* HfGe2 (space group C2/c): r²SCAN+SOC near-Fermi-level density of states (DOS, window half-width ≈ 0.4 eV) 0.268 states/eV per atom
* Ta₅WAs₆ (space group Amm2, #38): vdW-DF-C09 near-Fermi-level density of states (DOS, window half-width ≈ 0.4 eV) 0.497 states/eV per atom
* ScHfMo₄ (space group F-43m, #216), neutral molybdenum-on-hafnium antisite defect (Mo(Hf)), 24-atom host supercell: HSE06 near-Fermi-level density of states (DOS, window half-width ≈ 0.4 eV) 0.516 states/eV per atom
* YMn4Al8 (space group I4/mmm), neutral Y-on-Al antisite (12-fold site), 26-atom cell: TM near-Fermi-level density of states (DOS, window half-width ≈ 0.4 eV) 0.681 states/eV per atom
* BaPt₂In (space group P6₃/mmc, #194), rubidium-for-barium substitution (Rb(Ba)), substituted fraction x = 1/8: r²SCAN+SOC near-Fermi-level density of states (DOS, window half-width ≈ 0.4 eV) 0.401 states/eV per atom
* W₃ReSSe₇ (space group Pm, #6): LDA near-Fermi-level density of states (DOS, window half-width ≈ 0.4 eV) 0.268 states/eV per atom, max. atomic spin moment ms 0.000 μ_B
* W₂TiMoS₈ (space group P3m1, #156), neutral tungsten-on-titanium antisite defect (W(Ti)), 48-atom host supercell: HSE06+D3(BJ) near-Fermi-level density of states (DOS, window half-width ≈ 0.4 eV) 0.118 states/eV per atom
* Hf₃Zr₃FeBi₂ (space group P-62m, #189): TASK near-Fermi-level density of states (DOS, window half-width ≈ 0.4 eV) 0.758 states/eV per atom
* ordered Hf₀.₅Ti₀.₅Zn (space group Fm-3m, #225): WC near-Fermi-level density of states (DOS, window half-width ≈ 0.4 eV) 0.612 states/eV per atom
* Hf₂TaGe₆ (space group C222, #21), neutral germanium vacancy (V(Ge)) (next to 5 Ge, 4 Hf and 1 Ta), 36-atom host supercell: r²SCAN near-Fermi-level density of states (DOS, window half-width ≈ 0.4 eV) 0.355 states/eV per atom
* TiMnCrO6 (space group P312): r²SCAN (remark: not the ground state) near-Fermi-level density of states (DOS, window half-width ≈ 0.4 eV) 0.294 states/eV per atom, spin polarization around the Fermi energy 99.99 %, max. atomic spin moment ms 2.783 μ_B, energy relative to the composition-weighted average of TiMn₂O₆ and TiCr₂O₆ in their P-31m forms 16.48 meV per atom
* Mg₃ZrCu₈ (space group P3m1, #156): HSE06 near-Fermi-level density of states (DOS, window half-width ≈ 0.4 eV) 0.358 states/eV per atom
* MgAuBiTe₃ (space group P2₁/m, #11), sodium-for-magnesium substitution (Na(Mg)), substituted fraction x = 1/4: LDA near-Fermi-level density of states (DOS, window half-width ≈ 0.4 eV) 0.125 states/eV per atom
* Hf₆N₅ (space group C2/m, #12), neutral hydrogen interstitial (Hᵢ), 33-atom host supercell: r²SCAN+SOC near-Fermi-level density of states (DOS, window half-width ≈ 0.4 eV) 0.324 states/eV per atom
* La₂AgZn₄Ge₃ (space group P-4m2, #115): optB88-vdW near-Fermi-level density of states (DOS, window half-width ≈ 0.4 eV) 0.316 states/eV per atom
* Mn23C6 (space group Fm-3m), Si substituting for C, 1 in 6: r²SCAN near-Fermi-level density of states (DOS, window half-width ≈ 0.4 eV) 0.735 states/eV per atom, spin polarization around the Fermi energy 3.51 %, net spin magnetisation per cell 58.91 μ_B, max. atomic spin moment ms 3.740 μ_B
* VNi12Ga3 (space group P4/mmm), Zn substituting for Ni (site 2 of 5), 8.33% Zn: MVS near-Fermi-level density of states (DOS, window half-width ≈ 0.4 eV) 0.569 states/eV per atom, net spin magnetisation per cell 0.015 μ_B, max. atomic spin moment ms 0.135 μ_B
* Pt₂S₃ (platinum sesquisulfide) (space group C2/m, #12), selenium-for-sulfur substitution (Se(S)) (site 3 of 3), substituted fraction x = 1/18: rVV10 near-Fermi-level density of states (DOS, window half-width ≈ 0.4 eV) 0.274 states/eV per atom
* Ca3AuIn3Ge2 (space group P31m), neutral B interstitial, 27-atom cell: HSE06 near-Fermi-level density of states (DOS, window half-width ≈ 0.4 eV) 0.236 states/eV per atom
* Y₄AuAsSe₂ (space group P2/m, #10), neutral arsenic-on-selenium antisite defect (As(Se)) (site 1 of 2), 32-atom host supercell: PBEsol near-Fermi-level density of states (DOS, window half-width ≈ 0.4 eV) 0.516 states/eV per atom
* Au2Cu13 (space group P-1), Cd substituting for Au, 1 in 4: PBEsol near-Fermi-level density of states (DOS, window half-width ≈ 0.4 eV) 0.300 states/eV per atom
* Ir₃Rh (space group P6₃/mmc, #194): r²SCAN+rVV10 near-Fermi-level density of states (DOS, window half-width ≈ 0.4 eV) 1.133 states/eV per atom
* Y4Ag3Ga (space group R-3m): r²SCAN+D3(BJ) near-Fermi-level density of states (DOS, window half-width ≈ 0.4 eV) 0.705 states/eV per atom
* ordered Mg₀.₅Hg₀.₅SnTe₂ (space group P2/m, #10), neutral tin vacancy (V(Sn)) (site 2 of 2), 32-atom host supercell: HSEsol near-Fermi-level density of states (DOS, window half-width ≈ 0.4 eV) 0.207 states/eV per atom